Calculated properties

Q: What does PBEsol give for a neutral calcium-site vacancy (VCa) in Au2Mg2Ca (P4/mmm) (30 atoms per supercell)?
A: The density of electronic states g(E) within roughly 0.4 eV on either side of the Fermi level is 0.436 states/eV per atom.

Q: What does OFR2 give for TcSrO3 (Imma)?
A: The density of electronic states g(E) within roughly 0.4 eV on either side of the Fermi level is 0.659 states/eV per atom.

Q: What does vdW-DF-C09 give for epsilon-W2C?
A: The density of electronic states g(E) within roughly 0.4 eV on either side of the Fermi level is 0.551 states/eV per atom.

Q: What does WC give for S substituting for Te in Sn3Te (P4/mmm) (1 in 8)?
A: The density of electronic states g(E) within roughly 0.4 eV on either side of the Fermi level is 0.431 states/eV per atom.